We ran rev-vdW-DF2 on CH3CH(CH3)NC(CH3)(O)NC(CH3)CH3 adsorbed on Co(0001) and found that its shortest bond from adsorbate O to surface Co is 1.92 Å, its shortest bond from adsorbate N to surface Co is 2.00 Å, its longest C-C bond length within the adsorbate is 1.54 Å, its longest C-N bond length within the adsorbate is 1.49 Å and its C-O bond length within the adsorbate is 1.45 Å.